Calculations on monoclinic Mg4S4SeTeZn2 (Cm) with GGA-PBEsol yield a volumetric mass density of 3.324 g/cm³, a mean nearest-neighbour distance of 2.405 Å, an a-axis lattice constant of 7.051 Å, a b lattice parameter of 12.04 Å, a cell parameter along the c axis of 6.622 Å and a β (conventional cell) of 90.22 deg.